Task: estimate the hybrid DFT (HSE06) result for a (001)-oriented surface of orthorhombic Li₉BiSb₂ in Immm (film 13.9 angstroms in thickness).
Answer: calculated lowest direct bandgap 1.330 eV

Q: What does DFT (LDA) give for orthorhombic MgCdSSe in Pmn2₁?
A: The calculated lowest direct bandgap is 1.243 eV.

Task: estimate the HSE12s result for orthorhombic SrCa₃Ge₂ in Pmc2₁.
Answer: calculated lowest direct bandgap 0.744 eV and hole effective mass (harmonic mean over directions) 0.294 m_e

Q: What does DFT (r2SCAN) give for a (112̄0)-oriented surface of trigonal Cd₂HgSSe₂ in P3m1 (film 10.6 angstroms in thickness)?
A: The calculated lowest direct bandgap is 1.295 eV.

Task: estimate the GW (G0W0 from r2SCAN) result for hexagonal Na₃Ba₃PBi₂ in P6̄2m.
Answer: calculated lowest direct bandgap 1.151 eV

Task: estimate the MS1 result for a (010)-oriented surface of monoclinic K₅H₃F₂ in C2/m (film 7.7 angstroms in thickness).
Answer: calculated lowest direct bandgap 3.089 eV

Q: What does BEEF-vdW give for a (112̄0)-oriented surface of hexagonal Ca₂Cu₂PAs in P6̄m2 (film 8.1 angstroms in thickness)?
A: The calculated lowest direct bandgap is 0.586 eV.

Q: What does EV93 give for a freestanding sheet of rhombohedral ScGeBiTe₄ in R3m (1-layer-thick film)?
A: The calculated lowest direct bandgap is 1.019 eV.

Task: estimate the r2SCAN+D3(BJ)-ATM result for the (110) surface of Ga2NP in Pmc21 (6.1 Å film).
Answer: calculated lowest direct bandgap 2.340 eV

Task: estimate the hybrid DFT (HSE06) result for a (100)-oriented surface of tetragonal Sr₂ZrTiO₆ in I4/m (film 11.2 angstroms in thickness).
Answer: calculated lowest direct bandgap 4.545 eV

Q: What does HSE06@PBE give for monoclinic WMoSSe₃ in P2₁/m?
A: The calculated lowest direct bandgap is 1.707 eV.

Q: What does HISS give for the (100) surface of Sr2AlBiO6 in I4/m (5.6 Å film)?
A: The calculated lowest direct bandgap is 3.299 eV.